DFT results

Within r²SCAN+rVV10, tetragonal Ba4S10Zr3 (I4/mmm, tetragonal) is found to have an energy offset between the first and second valence bands of 0.00 eV.
triclinic C20H13BrO2S (P-1, triclinic) was studied in r²SCAN+rVV10, where its energy offset between the first and second valence bands equals 0.15 eV.
tetragonal GeH2O4Sr (I-42d, tetragonal) was studied in DFT (r2SCAN), where its energy offset between the first and second valence bands equals 0.00 eV.
Within DFT (r2SCAN), orthorhombic CaO7Ti2Zn2 (Imm2, orthorhombic) is found to have an energy offset between the first and second valence bands of 0.51 eV.
Within r²SCAN+rVV10, monoclinic Ba2Rb2S6U (C2/m, monoclinic) is found to have an energy offset between the first and second valence bands of 0.17 eV.
monoclinic S3Y2 (C2/c, monoclinic) was studied in r²SCAN+rVV10, where its energy offset between the first and second valence bands equals 0.06 eV.
Within r²SCAN+rVV10, trigonal Cl6PbTlY (P-31c, trigonal) is found to have an energy offset between the first and second valence bands of 0.02 eV.
Within DFT (r2SCAN), monoclinic B6Ba3F2O11 (P2_1, monoclinic) is found to have an energy offset between the first and second valence bands of 0.00 eV.
hexagonal Br9Cs3In2 (P6_3/mmc, hexagonal) was studied in r²SCAN+rVV10, where its energy offset between the first and second valence bands equals 0.00 eV.
Within DFT (r2SCAN), monoclinic S3Sc2 (C2/m, monoclinic) is found to have an energy offset between the first and second valence bands of 0.00 eV.
Within r²SCAN+rVV10, triclinic MgH2P2O6·4H2O (P-1, triclinic) is found to have an energy offset between the first and second valence bands of 0.59 eV.
Within r²SCAN+rVV10, rhombohedral BBe2F2H4NO3 (R3, rhombohedral) is found to have an energy offset between the first and second valence bands of 0.00 eV.
KInBr3 (P-3) was studied in r²SCAN+rVV10, where its energy offset between the first and second valence bands equals 0.03 eV.
orthorhombic FI3PdRb2 (Amm2, orthorhombic) was studied in r²SCAN+rVV10, where its energy offset between the first and second valence bands equals 0.14 eV.
Within r²SCAN+rVV10, triclinic I10RuY6 (P-1, triclinic) is found to have an energy offset between the first and second valence bands of 0.06 eV.
monoclinic AlBiO6Sr2 (P2_1/c, monoclinic) was studied in DFT (r2SCAN), where its energy offset between the first and second valence bands equals 0.00 eV.
Within r²SCAN+rVV10, tetragonal ordered Hg0.5Zn0.5Br2 (I4_1/a, tetragonal) is found to have an energy offset between the first and second valence bands of 0.00 eV.
tetragonal FrMg4P3 (P4/mmm, tetragonal) was studied in r²SCAN+rVV10, where its energy offset between the first and second valence bands equals 0.09 eV.
Within r²SCAN+rVV10, monoclinic C10H16N4O5 (C2/c, monoclinic) is found to have an energy offset between the first and second valence bands of 0.00 eV.
AgCuSO4 (I-4) was studied in DFT (r2SCAN), where its energy offset between the first and second valence bands equals 0.93 eV.
Within DFT (r2SCAN), monoclinic CaO7P2Zn (P2_1/c, monoclinic) is found to have an energy offset between the first and second valence bands of 0.00 eV.
Within DFT (r2SCAN), hexagonal BDy3O9W (P6_3, hexagonal) is found to have an energy offset between the first and second valence bands of 0.00 eV.
monoclinic CdP2 (P2_1/c, monoclinic) was studied in DFT (r2SCAN), where its energy offset between the first and second valence bands equals 0.03 eV.
SrV2O6 (P-31m) was studied in DFT (r2SCAN), where its energy offset between the first and second valence bands equals 0.00 eV.